[DFT-r2SCAN] cubic Zr4Fe7Ge6 (Im-3m, cubic): calculated E_gap = 0.00 eV
[DFT-HSE06] tetragonal EuRh2Ge2 (I4/mmm, tetragonal): calculated E_gap = 0.00 eV
[DFT-HSE06] monoclinic Li3TiF6: calculated E_gap = 3.45 eV
[DFT-r2SCAN] Sc2ZrSe4 (C2/m): calculated E_gap = 0.00 eV
[DFT-HSE06] monoclinic V2P5O16 (P2/c, monoclinic): calculated E_gap = 0.00 eV
[DFT-HSE06] monoclinic SnP4 (P21/c, monoclinic): calculated E_gap = 0.00 eV
[r2SCAN+U] tetragonal BaSr2Fe2O6 (I4/mmm, tetragonal): calculated E_gap = 1.97 eV
[r2SCAN+rVV10] Tl2SbOF5 (I4mm): calculated E_gap = 3.39 eV